Simulation summary

crystal, space group, system, theory, remark, result
"Ru(0001), with a full layer of H in fcc hollows", -, "C atom (in C4H9O; bonded to 2 H and 2 C; one of 2 alike) of reacted butanal (turned into C4H9O (with H from the slab, on Ru)), coverage 0.99 per nm²", r²SCAN ΔSCF on r²SCAN+rVV10 geometries, not checked against measurements; other products may be lower; the hole is probably overscreened in this small cell, "core-level C 1s binding-energy shift (relative to C bonded to 2 H and 2 C in gaseous butanal, 1.52 and 1.52 Å from its heavy neighbours, after adding the adsorbate-free surface's work function) -1.24 eV; final-state (screening) part of the C 1s shift (relative to C bonded to 2 H and 2 C in gaseous butanal, 1.52 and 1.52 Å from its heavy neighbours, after adding the adsorbate-free surface's work function) -1.65 eV"
a-InGaZnO4 model prepared by cooling at 3 K/ps, -, "O atom (bonded to 2 Ga and 1 Zn; 3.10 Å from the defect) at interstitial H (charge +1; as a hydroxyl; nearest metals Ga at 2.3 Å, Zn at 2.4 Å, Zn at 2.5 Å, Ga at 2.6 Å and Zn at 3.2 Å)", r2SCAN, such values missed their lab check; a learned potential made the glass, quadrupole coupling C_Q of ¹⁷O 4.65 MHz; field-gradient asymmetry η 0.16
GaP (gallium phosphide), F-43m, "intrinsic stacking fault on (111), with 2×10²⁰ free electrons per cm³", PBEsol on r²SCAN geometries, not checked against measurements, fault energy 36.0 mJ/m²
reaction Ti(CH3)* + H* → Ti* + CH4* on Si-terminated TiSi(210) (axes b < c < a), -, -, harmonic transition-state theory on rev-vdW-DF2, "this method missed its lab check on barriers; the saddle is only one stage's, and another may be higher; DFT didn't follow the whole path", "log10 of the forward rate constant in s⁻¹ (200 °C, per site at unit coverages) 7.8; log10 of the forward rate constant in s⁻¹ (300 °C, per site at unit coverages) 8.8; log10 of the forward rate constant in s⁻¹ (400 °C, per site at unit coverages) 9.5; log10 of the backward rate constant in s⁻¹ (300 °C, per site at unit coverages) 11.2"
electron-impact polar dissociation of HfCl gas to Cl⁻ + Hf⁺, -, -, B2GP-PLYP-D3(BJ)//ωB97X-D3(BJ), "not checked against measurements; includes a large, rough spin-orbit shift; spin-contaminated; an atom's spin-orbit lowering may be too small", thermochemical threshold energy at 0 K 8.07 eV
CoSi (cobalt silicide), P213, "free-standing 1 nm diameter [110] nanowire, 46 atoms per repeat, as Co23Si23, 300 K, current along the wire", r2SCAN, "not checked against measurements; magnetic here, unlike the bulk, perhaps spuriously", ballistic conductance (Fermi level shifted by -0.2 eV) 1.54 G₀; ballistic conductance (Fermi level shifted by -0.1 eV) 1.97 G₀; ballistic conductance (Fermi level shifted by +0.1 eV) 0.761 G₀; ballistic conductance (Fermi level shifted by +0.2 eV) 1.06 G₀
zinc-blende GaAs, F-43m, "O on As's site next to a vacancy of Ga, charge -1, spin 1/2, about Cs symmetry, nucleus: As with 4 Ga at 2.45 to 2.50 Å, 4.17 Å from the atom with the most spin, mean of 2 alike", HSE06, the isotropic part lacks core polarization; in a test radical the isotropic part was over 25% off the all-electron value, isotropic ⁷⁵As hyperfine coupling a 19.8 MHz; axial ⁷⁵As hyperfine coupling b (A∥ = a + 2b) 15.6 MHz
"transfer of the cyclic CCHCHCHCH ligand from adsorbed Mo(cyclo[CCHCHCHCH])(CH2CHCH2)(CO)2 to the Mo(110) surface, giving Mo(CH2CHCH2)(CO)2* and cyclo[CCHCHCHCH]*", -, -, optB88-vdW//rev-vdW-DF2, this method puts whole depositions too far uphill, reaction energy (each species adsorbed separately) -0.09 eV
amorphous phase of In-Ga-Zn-O with 2:3:1 cation stoichiometry, -, "O atom (bonded to 1 In and 2 Ga at 1.84 to 2.21 Å), defect-free, quenched sample 2", r²SCAN with semicore states, such values missed their lab check; a learned potential made the glass, quadrupole coupling C_Q of ¹⁷O 4.71 MHz
step NH3* + O* → NH2* + OH* on the Ni-terminated δ-Ni2Si(100) surface (axis setting b < a < c), -, -, harmonic transition-state theory on RPBE//rev-vdW-DF2, -, "log10 of the forward rate constant in s⁻¹ (200 °C, per site at unit coverages) 3.6; log10 of the forward rate constant in s⁻¹ (300 °C, per site at unit coverages) 5.0; log10 of the forward rate constant in s⁻¹ (400 °C, per site at unit coverages) 5.9; log10 of the backward rate constant in s⁻¹ (300 °C, per site at unit coverages) 7.7"
gas-phase reaction Zr(NMe2)4 + H2O → Zr(NMe2)3(OH) + HNMe2, -, -, transition-state theory on CCSD(T)//PBE0-D3(BJ), not checked against measurements; the reactants first form a complex; the barrier from the reactants' complex may be much higher, log10 of the rate per molecule in s⁻¹ under 100 Pa of the co-reactant (200 °C) 5.0; log10 of the rate per molecule in s⁻¹ under 100 Pa of the co-reactant (300 °C) 4.5; log10 of the rate per molecule in s⁻¹ under 100 Pa of the co-reactant (400 °C) 4.2
"germanium-doped Hf0.5Zr0.5O2, monoclinic P21/c polymorph, 6.25% cation-site doping", -, "clamped to the polar phase's (001) plane at +1% biaxial strain, in its own lowest orientation, one quasi-random Hf15Zr15Ge2O64 cell", r²SCAN+rVV10, -, volume per cation site 34.27 Å³; mean in-plane stress (positive if tensile) -2.6 GPa
gas-phase ion-pair formation e⁻ + RuCpH(CO)2 → RuCpH(CO)⁻ + CO⁺ + e⁻, -, -, PBE0-D3(BJ)//ωB97X-D3(BJ), not checked against measurements, thermochemical threshold energy at 0 K 15.14 eV
Co(PF3)2* dissociation into Co(PF3)* and PF3* on the Al/Co-terminated CoAl(110) surface, -, -, harmonic transition-state theory on RPBE//rev-vdW-DF2, an earlier saddle may be higher; the saddle is mainly another motion than the bond's breaking, "log10 of the forward rate constant in s⁻¹ (200 °C) 10.7; log10 of the forward rate constant in s⁻¹ (300 °C) 11.0; log10 of the forward rate constant in s⁻¹ (400 °C) 11.3; log10 of the backward rate constant in s⁻¹ (300 °C, per site at unit coverages) 7.4"
the aqueous cleavage of the Si-O bond of Si(OH)3-OPO(OH)2 (a cluster model of phosphosilicate glass) by HF2⁻, -, "3 further explicit waters, etchant at 1 mol/L, associative path", LC-ωPBE-D3(BJ)/SMD//B3LYP-D4, this method missed its lab check, "Gibbs energy of the reactant complex relative to the separated reactants (25 °C) -24.8 kJ/mol; Gibbs energy of the first transition state relative to the separated reactants (Si-F forms and 2 H transfers, 25 °C) 6.0 kJ/mol; Gibbs energy of the intermediate relative to the separated reactants (adduct, 25 °C) -31.1 kJ/mol; Gibbs energy of the second transition state relative to the separated reactants (Si-O breaks, 25 °C) -6.2 kJ/mol; Gibbs energy of the product complex relative to the separated reactants (25 °C) -27.8 kJ/mol"
the gas-phase reaction AlH2(iPr-amd) → AlH2(CH3) + CH3CH(CH3)NCNCH(CH3)CH3, -, "iPr-amd: N,N'-diisopropylacetamidinate", r²SCAN-D4//PBE0-D3(BJ), "the same calculation in ωB97M-V missed its lab check on main-group barriers; the saddle lies below the separated products; a bond opens before this saddle, over an unknown barrier", activation enthalpy at 298 K (one step) 228.3 kJ/mol